## ZrIn2Al (I4/mmm), (100)-oriented surface, 4.1 Å thick film
HISS results
remark: doubtful
density of states within about 0.2 eV of the Fermi level: 0.563 states/eV per atom

## Pt2AgS3 (P-3m1), Pt_Ag⁰ center, periodic cell with 36 atoms
SCAN results
net spin moment of the cell: 0.906 μB
largest spin moment on one atom: 0.319 μB